Computed values

cubic FeRuTaSc(110) surface (space group F-43m), 4.4-Å-thick slab
functional: LDA
density of states within about 0.2 eV of the Fermi level: 1.120 states/eV per atom

CsKCdSn (space group Amm2), neutral Cs interstitial, 32-atom cell
functional: r2SCAN
largest shift of a host atom: 2.341 Å

Yb2Si2O7, (110)-oriented film, thickness ~11 Å, S replacing the outermost O atoms
functional: HSE06
remark: 4f levels left out
electron affinity: 2.4 eV

Sr7Ba2, (10-11)-oriented film, ~10 Å thick ({811} of the parent cubic lattice)
functional: r2SCAN
density of states within about 0.2 eV of the Fermi level: 1.475 states/eV per atom

Ag2GeS2Se (space group Cmc21), (100) surface, 17.7 Å film
functional: HSE06
ionization energy: 6.1 eV

hexagonal Cu2NiCo(11-20) surface (space group P-6m2), 3.7-Å-thick slab
functional: r2SCAN
surface energy: 2.1 J/m2

cubic CaLi2Ge(110) surface (space group Fm-3m), 9.3-Å-thick slab
functional: r2SCAN
work function: 3.0 eV

monoclinic Zn7CdS7Se (space group Pm), point defect Vac(S)× (site 4 of 7), 32-atom host supercell
functional: HSE06
mean outward shift of the defect site's first shell of neighbours: -0.131 Å
largest shift of a host atom: 0.632 Å